According to DD-r2SCAN, a carbon–carbon defect pair (CO–CO) in ordered Hf0.5Zr0.5O2 (Pc, no. 7) (an ordered alloy, in its lowest form at each charge) (remark: not checked against measurements) has a relaxation volume for q = +2, E_F at the VBM of 7.5 Å³, a relaxation volume in charge state +2 with the Fermi level at the conduction band minimum of 11.8 Å³, a change in formation energy per unit tensile biaxial strain in the (001) plane for charge state +2 with the Fermi level at the valence band maximum of -101 meV/% and a dE^f/dε under [100] uniaxial tension, charge state +2, E_F = E_V of 0 meV/%.

At the DD-r2SCAN level, an indium-vacancy complex (VGe–InGe) in diamond-cubic germanium (Fd-3m, no. 227) (in its lowest form at each charge) shows a relaxation volume in charge state 0 of -15.9 Å³, a lowest (most negative or least positive) strain derivative of the formation energy among defect orientations, (001) biaxial tension, q = 0 of 77 meV/%, a max. slope of formation energy vs. (001) biaxial tensile strain across orientational variants of the defect, charge 0 of 104 meV/%, a rate of change of the formation energy with uniaxial-stress tensile strain along [110], q = 0, lowest value over orientations of -26 meV/% and a rate of change of the formation energy with uniaxial-stress tensile strain along [110], q = 0, highest value over orientations of 102 meV/%.

At the r2SCAN level, a magnesium–carbon defect pair (MgB–CN) in BN (boron nitride) (F-43m, no. 216) (in its lowest form at each charge) (remark: not checked against measurements) shows a relaxation volume in charge state 0 of 11.1 Å³, a slope of the defect formation energy versus biaxial strain in the (001) plane (tensile positive) for charge state 0 of -425 meV/%, a rate of change of the formation energy with uniaxial-stress tensile strain along [110], q = 0, lowest value over orientations of -247 meV/% and a rate of change of the formation energy with uniaxial-stress tensile strain along [110], q = 0, highest value over orientations of -181 meV/%.

At the r2SCAN level, C bound to the P vacancy in MoP (molybdenum phosphide) (P-6m2, no. 187) (C next to 6 Mo) (remark: rough, from a coarse k-mesh) shows an Ω_rel of -7.9 Å³.

According to HSE06, a sulfur–magnesium defect pair (SN–MgGa) in α-gallium nitride (in its lowest form at each charge) (remark: not checked against measurements) has a relaxation volume in charge state 0 of 14.3 Å³, a slope of the defect formation energy versus biaxial strain in the (001) plane (tensile positive) for charge state 0 of -311 meV/% and a dE_f/dε (uniaxial stress ∥ [100], tensile ε > 0, q = 0) of -106 meV/%.

According to DD-r2SCAN, a vacancy–yttrium defect pair (VCa–YCa) in fluorite calcium fluoride (in its lowest form at each charge) (remark: not checked against measurements) has a relaxation volume for q = -1, E_F at the VBM of 10.7 Å³, a relaxation volume in charge state -1 with the Fermi level at the conduction band minimum of -0.6 Å³, a lower bound over defect orientations of the formation energy change per unit tensile biaxial strain in the (001) plane, charge -1, Fermi level at VBM of -95 meV/%, a biaxial strain coefficient of the defect formation energy ((001) plane, tensile positive), highest value over all orientations, charge state -1, Fermi energy at the valence-band edge of -89 meV/%, a strain derivative of the defect formation energy for uniaxial stress along [110] (tensile strain positive), charge state -1, E_F at the VBM, minimum over defect orientations of -30 meV/% and an upper limit over orientations of the formation energy vs. tensile strain slope, uniaxial stress along [110], charge -1, Fermi energy at the valence band edge of -23 meV/%.

At the DD-r2SCAN level, a platinum atom occupying a gallium lattice site (PtGa) in 3C-gallium phosphide (in its lowest form at each charge) (remark: the spin is unsure; not checked against measurements) shows a relaxation volume for q = +1, E_F at the VBM of -1.6 Å³, a relaxation volume in charge state +1 with the Fermi level at the conduction band minimum of -4.5 Å³, a lower bound over defect orientations of the formation energy change per unit tensile biaxial strain in the (001) plane, charge +1, Fermi level at VBM of -55 meV/%, a biaxial strain coefficient of the defect formation energy ((001) plane, tensile positive), highest value over all orientations, charge state +1, Fermi energy at the valence-band edge of 142 meV/%, a strain derivative of the defect formation energy for uniaxial stress along [110] (tensile strain positive), charge state +1, E_F at the VBM, minimum over defect orientations of -27 meV/% and an upper limit over orientations of the formation energy vs. tensile strain slope, uniaxial stress along [110], charge +1, Fermi energy at the valence band edge of 70 meV/%.

According to r2SCAN, a lanthanum–fluorine defect pair (LaHf–FO) in m-hafnium oxide (in its lowest form at each charge) (remark: not checked against measurements) has a relaxation volume for q = +1, E_F at the VBM of 12.9 Å³ and a relaxation volume in charge state +1 with the Fermi level at the conduction band minimum of 13.8 Å³.

At the DD-r2SCAN level, a calcium–carbon defect pair (CaAl–CO) in sapphire (alumina) (in its lowest form at each charge) (remark: not checked against measurements) shows a relaxation volume for q = -1, E_F at the VBM of 17.7 Å³ and a relaxation volume in charge state -1 with the Fermi level at the conduction band minimum of 9.6 Å³.

At the HSE06 level, a hydrogen–vacancy defect pair (H_i–V_Si) in 4H-silicon carbide (in its lowest form at each charge) (remark: the spin is unsure; not checked against measurements) shows a relaxation volume for q = -1, E_F at the VBM of 3.0 Å³, a relaxation volume in charge state -1 with the Fermi level at the conduction band minimum of 2.6 Å³, a change in formation energy per unit tensile biaxial strain in the (001) plane for charge state -1 with the Fermi level at the valence band maximum of -13 meV/% and a dE^f/dε under [100] uniaxial tension, charge state -1, E_F = E_V of -5 meV/%.

According to r2SCAN, a molybdenum–gallium defect pair (MoIn–GaIn) in bixbyite indium oxide (in its lowest form at each charge) (remark: not checked against measurements) has a relaxation volume for q = +1, E_F at the VBM of -11.9 Å³ and a relaxation volume in charge state +1 with the Fermi level at the conduction band minimum of -6.5 Å³.

According to r2SCAN, Zr on Al's site next to interstitial N in wurtzite AlN (P63mc) (in its lowest form at each charge) (remark: not checked against measurements) has a relaxation volume for q = +1, E_F at the VBM of 18.8 Å³, a relaxation volume in charge state +1 with the Fermi level at the conduction band minimum of 25.5 Å³, a change in formation energy per unit tensile biaxial strain in the (001) plane for charge state +1 with the Fermi level at the valence band maximum of -398 meV/%, a strain derivative of the defect formation energy for uniaxial stress along [100] (tensile strain positive), charge state +1, E_F at the VBM, minimum over defect orientations of -178 meV/% and an upper limit over orientations of the formation energy vs. tensile strain slope, uniaxial stress along [100], charge +1, Fermi energy at the valence band edge of -70 meV/%.

At the PBEsol level, a molybdenum interstitial (Mo_i) in zinc blende gallium arsenide (F-43m, no. 216) (in the lowest form on its migration path) (remark: the same calculation in r2SCAN missed its lab check) shows a relaxation volume for q = +2, E_F at the VBM of 11.6 Å³ and a relaxation volume in charge state +2 with the Fermi level at the conduction band minimum of 45.8 Å³.

According to r2SCAN, Br trapped at a vacancy of Si in Mo3Si (Pm-3n) (Br next to 12 Mo) (remark: rough, from a coarse k-mesh) has an Ω_rel of 5.4 Å³.

At the r2SCAN level, a fluorine–platinum defect pair (F_i–Pt_Si) in diamond cubic silicon (in its lowest form at each charge) shows a relaxation volume for q = +1, E_F at the VBM of 7.3 Å³, a relaxation volume in charge state +1 with the Fermi level at the conduction band minimum of 4.4 Å³, a change in formation energy per unit tensile biaxial strain in the (001) plane for charge state +1 with the Fermi level at the valence band maximum of -56 meV/%, a strain derivative of the defect formation energy for uniaxial stress along [110] (tensile strain positive), charge state +1, E_F at the VBM, minimum over defect orientations of -85 meV/% and an upper limit over orientations of the formation energy vs. tensile strain slope, uniaxial stress along [110], charge +1, Fermi energy at the valence band edge of 33 meV/%.

According to r2SCAN, S bound to the Ti vacancy in Ti2N (dititanium nitride) (P42/mnm, no. 136) (S next to 5 Ti and 4 N) (remark: rough, from a coarse k-mesh) has an Ω_rel of 6.0 Å³.

According to HSEsol, an indium–indium defect pair (InSn–InSn) in rutile tin dioxide (P42/mnm, no. 136) (in its lowest form at each charge) (remark: the pair may not be bound; not checked against measurements) has a relaxation volume for q = -2, E_F at the VBM of 9.6 Å³, a relaxation volume in charge state -2 with the Fermi level at the conduction band minimum of -7.5 Å³, a change in formation energy per unit tensile biaxial strain in the (001) plane for charge state -2 with the Fermi level at the valence band maximum of -151 meV/% and a dE^f/dε under [100] uniaxial tension, charge state -2, E_F = E_V of -30 meV/%.

At the r2SCAN level, fluorine interstitial migration in VC (vanadium carbide) (Fm-3m, no. 225) (at rest F takes a site of C and pushes that atom out, at the highest saddle for diffusion in three dimensions, F next to 2 V, host C displaced off the lattice sites) (remark: run without spin, though r2SCAN would give the crystal moments; rough, from a coarse k-mesh) shows an Ω_rel of 21.6 Å³.

According to DD-r2SCAN, a magnesium–magnesium defect pair (MgSc–MgSc) in cubic scandium oxide (in its lowest form at each charge) (remark: not checked against measurements) has a relaxation volume in charge state 0 of -2.6 Å³, a lowest (most negative or least positive) strain derivative of the formation energy among defect orientations, (001) biaxial tension, q = 0 of -24 meV/%, a max. slope of formation energy vs. (001) biaxial tensile strain across orientational variants of the defect, charge 0 of 140 meV/%, a rate of change of the formation energy with uniaxial-stress tensile strain along [110], q = 0, lowest value over orientations of -17 meV/% and a rate of change of the formation energy with uniaxial-stress tensile strain along [110], q = 0, highest value over orientations of 105 meV/%.

At the r2SCAN level, F bound to the C vacancy in ZrC (zirconium carbide) (Fm-3m, no. 225) (F next to 6 Zr) (remark: rough, from a coarse k-mesh) shows an Ω_rel of 2.1 Å³.

At the HSE06 level, a phosphorus–germanium defect pair (PSi–GeSi) in β-silicon nitride (in its lowest form at each charge) (remark: not checked against measurements) shows a relaxation volume for q = -1, E_F at the VBM of 6.0 Å³, a relaxation volume in charge state -1 with the Fermi level at the conduction band minimum of 3.7 Å³, a change in formation energy per unit tensile biaxial strain in the (001) plane for charge state -1 with the Fermi level at the valence band maximum of -262 meV/%, a strain derivative of the defect formation energy for uniaxial stress along [100] (tensile strain positive), charge state -1, E_F at the VBM, minimum over defect orientations of -104 meV/% and an upper limit over orientations of the formation energy vs. tensile strain slope, uniaxial stress along [100], charge -1, Fermi energy at the valence band edge of -30 meV/%.

According to r2SCAN, an added Hf atom in HfAl intermetallic (Cmcm, no. 63) (having taken the site of one Al, which it pushed off) (remark: may depend on the cell's size) has a relaxation volume in a 192-site supercell of 29.2 Å³ and a shortest defect–Al distance of 2.76 angstrom.

At the DD-r2SCAN level, a sodium–gallium defect pair (NaMg–GaMg) in rock salt magnesium oxide (in its lowest form at each charge) (remark: the pair may not be bound; not checked against measurements) shows a relaxation volume for q = -2, E_F at the VBM of 21.2 Å³, a relaxation volume in charge state -2 with the Fermi level at the conduction band minimum of 0.5 Å³, a change in formation energy per unit tensile biaxial strain in the (001) plane for charge state -2 with the Fermi level at the valence band maximum of -335 meV/%, a strain derivative of the defect formation energy for uniaxial stress along [110] (tensile strain positive), charge state -2, E_F at the VBM, minimum over defect orientations of -176 meV/% and an upper limit over orientations of the formation energy vs. tensile strain slope, uniaxial stress along [110], charge -2, Fermi energy at the valence band edge of -137 meV/%.

At the DD-r2SCAN level, a palladium atom occupying an indium lattice site (PdIn) in cubic indium phosphide (F-43m, no. 216) (in its lowest form at each charge) (remark: the spin is unsure) shows a relaxation volume in charge state 0 of -12.0 Å³, a slope of the defect formation energy versus biaxial strain in the (001) plane (tensile positive) for charge state 0 of 48 meV/% and a dE_f/dε (uniaxial stress ∥ [110], tensile ε > 0, q = 0) of 24 meV/%.